{"formula": "Al6Ba3O16Si2(010) surface", "sg": "#5", "xc": "DFT-r2SCAN", "remark": "may be polar", "surface formation energy [J m-2]": 1.34}
{"formula": "potassium sodium nickel oxide KNaNi2O4", "sg": "#1", "xc": "DFT-HSE06", "net spin moment [Bohr magnetons per atom]": 0.00}
{"formula": "CsMg6Al5Te14", "sg": "P1", "xc": "DFT-HSE06", "theoretical band gap E_g [eV]": 2.94}
{"formula": "copper tantalum oxide Cu2Ta4O11", "sg": "#15", "case": "compare: mixture", "xc": "DFT (LDA)", "V_0 (LDA) [Å3/atom]": 11.92, "formation energy in the local density approximation [eV per atom]": -2.670}